First-principles data

compound  space group  case  functional  remark  result
La3YO6  R-3  O-site Cl, 18f site at (0.03, 0.21, 0.41), most favorable growth conditions for the defect  r2SCAN with HSE06 band edges  -  formation energy at the VBM for charge state +1 -2.96 eV; formation energy at the VBM for charge state 0 1.81 eV; formation energy at the VBM for charge state -1 7.46 eV
LaTa3O9  Pnma  Mn on Ta's site, site 4a at 0 0 0  r2SCAN with HSE06 band edges  further charges may be stable  photoluminescence linewidth at 300 K for recombination of a valence-band hole with the defect in charge state -2 0.69 eV
V4OF11  P1  (0 1 0) surface plane, terminated by 2 F over V2OF, from the bulk band edges  hybrid DFT (HSE06)  -  ionization energy 8.7 eV
gamma-Cu9In4  -  dilute S impurity  DFT (r2SCAN)  it replaces Cu; with a chemical potential of 0.0 eV for the replaced atom  solution energy E_sol (elemental solute reference) 0.44 eV
paratellurite (TeO2)  -  Te-site Sn  hybrid DFT (HSE06)  further charges may be stable  no-phonon line energy for hole trapping by the defect in charge state -1 2.34 eV; lattice relaxation energy for hole capture by the -1 charge state 1.13 eV; average phonon energy ⟨ħω⟩ for hole trapping at a defect of charge -1 53 meV; lower limit on the Huang–Rhys factor for hole capture by a center of charge -1 21.3; classical activation barrier to radiationless hole capture at a centre of charge -1 0.32 eV; emission peak energy for radiative hole capture in charge state -1 1.21 eV
alpha-quartz SiO2  P3221  complex of a missing O atom and O-site F  PBE0  F_O–v_O(+3) may not be converged  trap level E_t − E_v (+3/+1) 2.34 eV
Zr5ZnSn0.667Sb2.333  P63/mcm  random alloy  DFT (r2SCAN)  -  ΔE_mix -8.1 meV/atom; enthalpic interaction parameter -0.141 eV per shared site; mass per unit volume 7.76 g/cm^3; unit-cell volume increase over the Vegard value -0.1 %
La3ScO6  R-3  (11-20) surface plane, terminated by half a layer of La over O  DFT (r2SCAN)  -  occupied surface-state energy referenced to the valence band top 0.11 eV; unoccupied surface-state depth (E_c − E_ss) 1.90 eV; mean of the two principal surface stresses (tension positive) 0.4 N/m
CaSc2O4  Fd-3m  O vacancy  DD-RSH-CAM  further charges may be stable  trap level E_t − E_v (+2/+1) 3.88 eV; trap depth E_c − E_t (+2/+1) 3.51 eV; trap level E_t − E_v (+1/0) 5.16 eV; donor ionization energy (+1/0) 2.23 eV
Ba3Mn2IrO9  R-3m  (10-14) surface, ending in 2 O over Ba, from the bulk band edges  DFT (r2SCAN)  -  ionization energy 4.2 eV
diamond cubic Si  Fd-3m  As on Si's site next to Ge on Si's site  DFT (r2SCAN)  -  association energy ((As_Si-Ge_Si)⁺¹ formed from As_Si⁺¹ + Ge_Si⁰, positive = bound) 0.01 eV
MnP-type ZrTe  -  (1 0 1) surface plane, terminated by Te over Te and 2 Zr  DFT (r2SCAN)  -  Te surface-atom displacement along the outward normal, referenced to the slab center 0.01 angstrom
2H-WSe2  P63/mmc  complex of W-site Re and Se-site Cl  DFT (r2SCAN)  -  ΔE relative to the closest pair (lowest found, q = +2, d = 4.14 Å) -0.28 eV; ΔE relative to the closest pair (lowest found, q = +2, d = 4.81 Å) -0.58 eV; ΔE relative to the closest pair (lowest found, q = +2, d = 5.28 Å) -0.30 eV
A15 Nb3Pt  Pm-3n  (1 0 0) surface plane, terminated by Nb over Nb2Pt and, on the other side, terminated by Nb2Pt over Nb  DFT (r2SCAN)  -  mean surface excess energy per unit area 2.53 J m⁻²; half the trace of the mean surface stress tensor (tensile positive) 3.0 N/m
ScPSe3S  P-1  N on S's site  hybrid DFT (HSE06)  -  trap level E_t − E_v (+1/−1) 0.55 eV; trap depth E_c − E_t (+1/−1) 1.45 eV
GeO2  P42/mnm  interstitial P diffusion, rutile, charge state +5  DFT (r2SCAN)  r2SCAN's barrier changed by +0.40 eV from the smaller supercell to the larger, so it may not be converged in the cell's size  migration barrier along [0 0 1] 1.69 eV; activation barrier for 3D migration (upper bound) 2.54 eV